formula; system; method; remark; result
α-cristobalite SiO2(101) with 4.9 Si-H per nm²; "O atom (in OH; bonded to H, and to Si of the surface) of reacted atomic O (turned into OH (with H from the slab, on Si)), coverage 0.61 per nm²"; r2SCAN ΔSCF on r2SCAN+rVV10 geometries; "its lab check passed, but had no case like this; other products may be lower"; "O 1s XPS peak position on a binding-energy scale zeroed at the adsorbate-free surface's vacuum level and calibrated with one measured line 538.56 eV; O 1s core-level shift with respect to the substrate line 0.84 eV; initial-state component of the O 1s binding energy shift with respect to the substrate line 0.13 eV; O 1s final-state shift vs. the substrate line 0.71 eV"
hydroxylated monoclinic HfO₂(001) surface (7.6 bridging OH/nm²); "surface O atom (bonded to 4 Hf; 2.8 Å below the surface's top heavy atom; one of 8 alike)"; r2SCAN ΔSCF on r2SCAN+rVV10 geometries; its lab check passed, but had no case like this; "binding energy E_b of the oxygen 1s level with respect to the vacuum level on a scale anchored to one measured peak 535.68 eV; O 1s core-level shift with respect to the substrate line 0.38 eV; initial-state component of the O 1s binding energy shift with respect to the substrate line 0.28 eV; O 1s final-state shift vs. the substrate line 0.10 eV"
amorphous Al₂O₃ surface at a coverage of 7.2 OH per nm²; "surface O atom (bonded to 3 Al, and to Ti of the adsorbate; 1.8 Å below the adsorbate-free surface's top heavy atom) beside intact adsorbed TiF4, at a coverage of 0.90/nm²"; r2SCAN ΔSCF on r2SCAN+rVV10 geometries; "its lab check passed, but had no case like this; one small patch, and a learned potential made the glass; the surface is metastable, as it has a lower form; partly dissociated, with a bond stretched by over 18%; a bond of the surface opens"; "O 1s XPS peak position on a binding-energy scale zeroed at the adsorbate-free surface's vacuum level and calibrated with one measured line 535.94 eV; O 1s core-level shift with respect to the substrate line -0.09 eV; initial-state component of the O 1s binding energy shift with respect to the substrate line 0.01 eV; O 1s final-state shift vs. the substrate line -0.10 eV"
bare Mo(110); O atom (bonded to H and C, and to Mo of the surface) of intact adsorbed EtCOOH, coverage 0.89 per nm²; PBEsol ΔSCF on r2SCAN+rVV10 geometries; its lab check passed, but had no case like this; O 1s binding energy (referenced to the Fermi level, calibrated to one measured line) 533.52 eV